Simulation summary

r²SCAN gives orthorhombic Ga3 Ge1 La1 (Cmcm, no. 63) an interband ε2 (3 eV) of 20 and an interband ε2 (5 eV) of 6.3.

r²SCAN gives monoclinic O6 Sr2 Ta1 Yb1 (P21/c, no. 14) a largest spin moment within a sphere of 0.94 μB and a best other order less best altermagnet of -0.8 meV per magnetic atom.

r²SCAN+U gives Cs4In3PuBr12 (Im-3m) a volume of 39.2 Å³ per atom.

r²SCAN predicts that monoclinic Au2 Cu5 Pt2 (C2/m, no. 12) has a mean Bader basin volume (Pt) of 17.3 Å³, a mean Bader basin volume (Cu) of 11.2 Å³ and a mean Bader basin volume (Au) of 17.8 Å³.